Q: What does r2SCAN with semicore states give for an O atom (bonded to 1 In, 1 Ga and 1 Zn at 1.84 to 2.10 Å) in InGaZnO4 (amorphous, quench rate = 3 K/ps) (pristine structure from quench run 1) (remark: such values missed their lab check; a learned potential made the glass; the sign means little, as η is near 1)?
A: The C_Q(¹⁷O) is -3.87 MHz.